Simulation summary

formula; symmetry; system; method; remark; result
rock-salt magnesium oxide; -; Ni_Mg, spin-polarized, total moment 0 μB at charge state +2 and 1 μB at charge state +1; DD-r2SCAN; "a lower electronic state was found; such values missed their lab check"; "vertical emission energy if radiative (electron capture at charge +2) 5.99 eV; vertical photoionization energy (hole release from charge +2) 2.63 eV"
monoclinic zirconia; -; Ba_Zr, spin-polarized, total moment 2 μB at charge state +2 and 1 μB at charge state +1; DD-r2SCAN; "the same atoms are lower as another defect; such values missed their lab check"; vertical emission energy if radiative (electron capture at charge +2) 3.56 eV
hexagonal gallium nitride; -; Fe_Ga–H_i, overall spin moment 5 μB when the defect charge is +1, 4 μB when it is 0, metastable arrangement when it is +1; HSE06; such energies were too low in their lab check; "vertical emission energy if radiative (electron capture at charge +1) 0.88 eV; vertical photoionization energy (electron release from charge 0) 2.81 eV; vertical emission energy if radiative (hole capture at charge 0) 0.40 eV; vertical photoionization energy (hole release from charge +1) 2.34 eV"
beta-Ga2O3; C2/m; vanadium (V, which isn't a vacancy) on Ga's site, on the Ga site with 4 O neighbours at a mean 1.84 Å, net spin 0 μB at charge +2 and 1 μB at charge +1, in a metastable form at charge +1; HISS; such values missed their lab check; "vertical emission energy if radiative (electron capture at charge +2) 1.80 eV; vertical photoionization energy (electron release from charge +1) 4.69 eV"
monoclinic hafnium oxide; -; Ti_Hf–V_O, O site with Hf coordination number 3 and average bond distance 2.08 Å, supercell moment 0 μB for charge +2, 1 μB for charge +1; HSE06; such energies were too low in their lab check; "vertical emission energy if radiative (electron capture at charge +2) 1.59 eV; vertical photoionization energy (electron release from charge +1) 3.67 eV"